Simulation summary

At the HSE06-D3(BJ)//r2SCAN+rVV10 with a CCSD(T) cluster correction level, the etch step (*N)2(*NH)Si(OH) + HF(g) + H2O(g) → (*N)(*NH)SiF(OH) + *NH + H2O(g) (HF breaking the Si-N back bond (to *N), with H2O as the proton's relay) on β-Si3N4(0001) with surface group densities of 6.0 nm⁻² for OH and 6.0 nm⁻² for NH (cell area 1.50 nm²) (remark: not checked against measurements; the surface is metastable, as it has a lower form) shows a co-adsorption energy of the two reactant molecules (negative if bound) of -1.05 eV, a relative energy of the separated products (separated reactants = 0) of 0.06 eV and a reaction energy ΔE_r (free reactants to adsorbed products, desorption excluded) of -0.42 eV. At the rev-vdW-DF2//r2SCAN+rVV10 level, the etch step (*O)3Si(OH) + HF(g) + NH3(g) → (*O)3SiF + H2O(g) + NH3(g) (HF replacing OH, with NH3 as the proton's relay) on α-quartz SiO2(10-10) with 7.6 vicinal silanols per nm² (1.31 nm² cell) (remark: not checked against measurements; a proton is already shared or passed in the adsorbed state) shows a co-adsorption energy of the two reactant molecules (negative if bound) of -1.76 eV. At the r2SCAN+rVV10 level, the etch step (*Ge)SiH2F + HF(g) + H2O(g) → *GeH + H2O(g) + SiH2F2(g) (HF breaking the last Si-Ge back bond, with H2O as the proton's relay) on Ge(111) with a single hydrogen atom chemisorbed on each first-layer germanium atom (cell area 1.25 nm²) (remark: not checked against measurements) shows a co-adsorption energy of the two reactant molecules (negative if bound) of -0.81 eV, a relative energy of the separated products (separated reactants = 0) of -1.17 eV, a reaction energy ΔE_r (free reactants to adsorbed products, desorption excluded) of -1.58 eV and a total desorption energy of the two gaseous products of 0.41 eV.